Computed values

## InAlN2 in P3m1, (11-20) surface plane, 5.0 Å thick layer
PBE results
ionization potential: 5.13 eV

## NiIrSi2 in Pmn21
PBEsol results
average DOS within approximately ±0.2 eV of the Fermi level: 0.174 states/eV per atom

## alpha-NaAlO2, neutral vacant oxygen site, +1.2% biaxial epitaxial strain on (0001) (ordered-phase indexing), 28-atom simulation cell
PBE+D3(BJ) results
calculated largest E_g near the Fermi energy: 2.879 eV
calculated energy separation between the highest filled and lowest empty states: 2.879 eV

## HfTa2O6 in P-3m1
r²SCAN results
average DOS within approximately ±0.2 eV of the Fermi level: 0.317 states/eV per atom

## Zr3Si3N8 in R3, neutral vacant nitrogen site (next to 3 Si), 28-site supercell, all Δμ = 0 relative to the elemental phases
PBEsol results
E_f: 4.64 eV

## LiBC in P6_3/mmc, (11-20) surface plane, 8.2 Å thick layer
PBE results
ionization potential: 4.58 eV

## orthorhombic MgSiN2 in Pna21, O substituting for N (site 1 of 2), 6.25% O
PBE results
length of lattice vector a: 5.332 Å
unit-cell edge length b: 6.526 Å
cell length c: 5.058 Å
avg. dopant–NN distance (2 neighbors): 1.826 Å
volume change per atom: 1.533 %

## delta-WN in P-6m2, (11-20) surface, 10.0 Å film
PBE results
work function Φ: 4.45 eV
lab value: WN (phase not stated): work function 5 eV (capacitor top electrode material)

## HfTaSi in Fmmm, (110) surface plane, 6.7 Å thick layer
PBE results
average DOS within approximately ±0.2 eV of the Fermi level: 0.995 states/eV per atom

## TaV3Zr4C4N4 in P3m1
r²SCAN results
calculated VBM–CBM gap: 0.00 eV

## Cs2Pd3Se4 in Fmmm
HSE06@PBE results
calculated VBM–CBM gap: 1.80 eV

## SnSSe in P-3m1, 2D form, 3-layer slab
PBE+D3(BJ) results
nearest-neighbor distance averaged over all atoms: 2.642 Å
thickness d from the bottommost to the topmost atom: 14.91 Å
average interlayer spacing: 5.916 Å